Simulation summary

Task: estimate the rev-vdW-DF2 result for a 2-atom Zn cluster on β-Si3N4(10-10) with 4.5 NH2 and 4.5 NH per nm² (unreacted with the surface) (remark: the same calculation in r2SCAN+rVV10 missed its lab check).
Answer: flat-lying to heaped or upright conversion energy 0.14 eV